First-principles data

crystal	symmetry	system	functional	result
monoclinic Ba2V2Te2O11	P2_1/m, monoclinic	temperature: 300	HSE06	lattice thermal conductivity along the most conductive direction at 300 K from the Boltzmann transport equation with HSE06 1.00 W m⁻¹ K⁻¹; average isotopically pure lattice thermal conductivity at 300 K (BTE, HSE06) 0.78 W m⁻¹ K⁻¹; τ_4ph⁻¹/τ_tot⁻¹ for heat-carrying phonons at T = 300 K (HSE06, Boltzmann equation) 23.0 %; cutoff MFP giving half of the total lattice thermal conductivity at 300 K by the BTE with the HSE06 hybrid functional 4.7 nm; κ_ph(300 K) along a from HSE06 Boltzmann transport calculations 0.59 W m⁻¹ K⁻¹; κ_L along b at 300 K (BTE, HSE06) 1.00 W m⁻¹ K⁻¹
monoclinic YAuZn11	C2/m, monoclinic	-	r2SCAN	ΔH_f -0.24 eV per atom